Calculated properties

Compound, Space group, Functional, Remark, Result
CuGaSe2, P-4m2, PBEsol, -, G_H 29.38 GPa; isotropic Young's modulus in the Voigt–Reuss–Hill (VRH) scheme 77.36 GPa; elastic tensor component C11 114.8 GPa; elastic tensor component C12 37.30 GPa; elastic tensor component C13 58.34 GPa; elastic tensor component C33 94.31 GPa
Zr8Co2NiPt, P422, EAM (force field), -, G_H 31.49 GPa; isotropic Young's modulus in the Voigt–Reuss–Hill (VRH) scheme 87.31 GPa; elastic tensor component C11 150.7 GPa; elastic tensor component C12 130.0 GPa; elastic tensor component C13 106.3 GPa; elastic tensor component C33 167.9 GPa
hexagonal KGaSn, #194, BEEF-vdW, doubtful: the smearing may have much effect on the result, G_H 14.18 GPa; isotropic Young's modulus in the Voigt–Reuss–Hill (VRH) scheme 34.73 GPa; elastic tensor component C11 63.85 GPa
cubic TiTaNbRh, #216, PET-OMAD-S (machine-learned potential), -, G_H 69.47 GPa; isotropic Young's modulus in the Voigt–Reuss–Hill (VRH) scheme 184.9 GPa; elastic tensor component C11 303.3 GPa; elastic tensor component C12 122.0 GPa; elastic tensor component C44 58.06 GPa; Poisson's ratio ν_H in the Hill approximation 0.331
rhombohedral KNa2Au3SbP, #160, PBEsol, -, G_H 14.02 GPa; isotropic Young's modulus in the Voigt–Reuss–Hill (VRH) scheme 36.63 GPa; ω_max(Γ) of the simulation cell 329.3 cm^-1; KNa2Au3P2–KNa2Au3Sb2 mixing energy (R-3m endmembers as reference) 8.470 meV atom⁻¹; Poisson's ratio ν_H in the Hill approximation 0.306; polycrystalline longitudinal elastic wave velocity v_l 2.663 km/s
FrInTe2, P63/mmc, PET-MAD-S 1.6 (machine-learned potential), -, G_H 12.85 GPa; isotropic Young's modulus in the Voigt–Reuss–Hill (VRH) scheme 33.52 GPa; elastic tensor component C11 41.24 GPa; elastic tensor component C12 22.85 GPa; elastic tensor component C13 17.35 GPa; elastic tensor component C33 61.88 GPa
TlAsSe2, R3m, PBEsol, -, G_H 22.85 GPa; isotropic Young's modulus in the Voigt–Reuss–Hill (VRH) scheme 58.78 GPa; elastic tensor component C11 76.82 GPa; elastic tensor component C12 28.55 GPa; elastic tensor component C13 31.54 GPa
cubic VAu3, #221, SevenNet-l3i5 (machine-learned potential), -, G_H 30.78 GPa; isotropic Young's modulus in the Voigt–Reuss–Hill (VRH) scheme 84.90 GPa; elastic tensor component C11 146.9 GPa; elastic tensor component C12 102.3 GPa; elastic tensor component C44 38.18 GPa; Poisson's ratio ν_H in the Hill approximation 0.379
ReCu4In, F-43m, PBEsol, -, G_H 57.32 GPa; isotropic Young's modulus in the Voigt–Reuss–Hill (VRH) scheme 155.7 GPa; elastic tensor component C11 241.1 GPa; elastic tensor component C12 153.7 GPa; elastic tensor component C44 68.72 GPa; Poisson's ratio ν_H in the Hill approximation 0.358
tetragonal YScZnAg, #99, PET-MAD-S 1.6 (machine-learned potential), -, G_H 32.67 GPa; isotropic Young's modulus in the Voigt–Reuss–Hill (VRH) scheme 84.95 GPa; elastic tensor component C11 99.37 GPa; elastic tensor component C12 57.40 GPa; elastic tensor component C13 54.41 GPa; elastic tensor component C33 106.2 GPa
tetragonal CaGaAlS4, #125, PET-MAD-S 1.6 (machine-learned potential), -, G_H 24.06 GPa; isotropic Young's modulus in the Voigt–Reuss–Hill (VRH) scheme 60.55 GPa; elastic tensor component C11 61.14 GPa; elastic tensor component C12 30.14 GPa; elastic tensor component C13 18.84 GPa; elastic tensor component C33 129.4 GPa
In6GaSb2As5, R3m, PET-OMAD-S (machine-learned potential), -, G_H 23.82 GPa; isotropic Young's modulus in the Voigt–Reuss–Hill (VRH) scheme 61.66 GPa; elastic tensor component C11 86.20 GPa; elastic tensor component C12 33.46 GPa; elastic tensor component C13 28.91 GPa; elastic tensor component C33 94.67 GPa
Au4Cu3, I4/mmm, EAM (force field), doubtful: it relaxed to a cell whose proportions differ from the given one's by over 8%, G_H 32.73 GPa; isotropic Young's modulus in the Voigt–Reuss–Hill (VRH) scheme 91.32 GPa; elastic tensor component C11 187.4 GPa; elastic tensor component C12 113.4 GPa; elastic tensor component C13 138.0 GPa; elastic tensor component C33 151.9 GPa
monoclinic TlNbO4, #13, SevenNet-0+D3(BJ) (machine-learned potential), -, G_H 36.47 GPa; isotropic Young's modulus in the Voigt–Reuss–Hill (VRH) scheme 100.2 GPa; Poisson's ratio ν_H in the Hill approximation 0.373; polycrystalline longitudinal elastic wave velocity v_l 4.828 km/s; polycrystalline transverse sound velocity 2.172 km/s; Debye characteristic temperature from elastic data 310.7 K
ScInAl2O6, P-3m1, SevenNet-l3i5 (machine-learned potential), -, G_H 90.54 GPa; isotropic Young's modulus in the Voigt–Reuss–Hill (VRH) scheme 233.7 GPa; elastic tensor component C11 288.3 GPa; elastic tensor component C12 144.4 GPa; elastic tensor component C13 129.2 GPa; elastic tensor component C33 292.3 GPa
Mg4Te3O, P-43m, SevenNet-0 (machine-learned potential), -, G_H 12.86 GPa; isotropic Young's modulus in the Voigt–Reuss–Hill (VRH) scheme 35.27 GPa; elastic tensor component C11 58.39 GPa; elastic tensor component C12 39.49 GPa; elastic tensor component C44 15.79 GPa; Poisson's ratio ν_H in the Hill approximation 0.372